Calculations on the gas-phase dissociation CH2SiMe3⁺ (rearranged) → CH3Si(CH2)CH3⁺ + CH3 (parent molecule: trimethylsilylmethyl radical) with ωB97M-V//ωB97X-D3(BJ) (remark: not checked against measurements) yield a fragmentation energy at 0 K of 3.60 eV.
Calculations on the gas-phase dissociation IrF2⁺ → IrF⁺ + F with ωB97M-V//ωB97X-D3(BJ) (remark: not checked against measurements) yield a fragmentation energy at 0 K of 3.56 eV.
With ωB97M-V//ωB97X-D3(BJ), we obtain for the gas-phase dissociation GaMe(OH2)⁺ → Ga(OH2) + CH3⁺ (remark: not checked against measurements) a fragmentation energy at 0 K of 5.45 eV.
Calculations on the gas-phase dissociation BBr3(PMe3)⁻ (in loosely held pieces) → BBr3⁻ + PMe3 with ωB97M-V//ωB97X-D3(BJ) (remark: not checked against measurements) yield a fragmentation energy at 0 K of 1.10 eV.
Calculations on the gas-phase dissociation Al(vinyl)⁻ → Al + C2H3⁻ with ωB97M-V//ωB97X-D3(BJ) (remark: not checked against measurements; more diffuse functions might bind the anion more; the ion is at best metastable) yield a fragmentation energy at 0 K of 2.78 eV.
With ωB97M-V//ωB97X-D3(BJ), we obtain for the gas-phase dissociation NHiPr⁻ → NiPr⁻ + H (parent molecule: isopropylaminyl radical) (remark: not checked against measurements) a fragmentation energy at 0 K of 4.06 eV.
With ωB97M-V//ωB97X-D3(BJ), we obtain for the gas-phase dissociation CH2FBr⁺ → CH2Br + F⁺ (remark: not checked against measurements) a fragmentation energy at 0 K of 11.43 eV.
With ωB97M-V//ωB97X-D3(BJ), we obtain for removal of one neutral chlorine atom from gaseous SnCl₃(NH₂)⁻ to leave SnCl₂(NH₂)⁻ (remark: not checked against measurements) a fragmentation energy at 0 K of 2.22 eV.